Simulation summary

We ran GGA-PBEsol on monoclinic AgCuIn [Cm] (+3% biaxial strain in (001), no Poisson relaxation) and found that its ⟨d_NN⟩ is 2.720 Å, its minimum first-shell distance around Cu is 2.633 Å and its longest center-to-vertex distance in the Cu coordination polyhedron is 3.578 Å.
When trigonal NbTiSe3Te [P3m1] (biaxial ε_∥ = -0.75%, (0001) plane) is calculated with LDA, the N(E) within ~0.2 eV of E_F is 0.838 states/eV per atom.
We ran GW (G0W0@PBE) on CsNaTe [P4/nmm] (on the lattice of CsNaSe) and found that its theoretical band gap is 3.6 eV.
We ran GGA-PBE on monoclinic GeSiO4 [P2_1] (+1% [100] uniaxial strain) and found that its longest center-to-vertex distance in the O coordination polyhedron is 1.768 Å and its strain averaged over the two transverse directions is -0.056 %.
When Zr2NbN3 [C2/c] is calculated with MACE-MPA-0 (machine-learned potential), the relative energy vs. Immm ordering is -2.316 meV atom⁻¹.
When α-tungsten is calculated with r²SCAN, the compression modulus is 331 GPa. Experimentally, it has a bulk modulus of 323.2 GPa (300 K).
When rhombohedral TiCrCN [R3m] is calculated with SevenNet-0 (machine-learned potential) (remark: not the ground state), the lowest ω_opt(Γ) (< 0 if imaginary) is -106.0 cm^-1.
When trigonal InGa3Sb2N6 [P3m1] is calculated with GGA-PBEsol, the volume per atom is 14 A^3/atom.
When hexagonal MoRh9 [P-6m2] is calculated with GGA-PBE (remark: doubtful: it includes the strain energy of another functional's geometry), the ΔE_f is 0.0 eV per atom.
We ran GFN1-xTB (tight binding) on cubic Ga4SbP3 [P-43m] (cell parameters taken from Al4SbP3) and found that its polycrystalline longitudinal sound velocity is 5.523 km/s, its transverse sound velocity v_t of the polycrystalline aggregate is 2.663 km/s and its θ_D from elastic constants is 317.6 K.
We ran GGA-PBEsol on trigonal MgCdZn2S4 [P3m1] (biaxial ε_∥ = -1%, (0001) plane) (remark: without LO-TO splitting) and found that its maximum zone-center phonon frequency (no LO-TO splitting) is 384 cm^-1.
We ran SevenNet-0+D3(BJ) (machine-learned potential) on monoclinic Sc5AlN6 [C2/m] and found that its compression modulus is 221 GPa.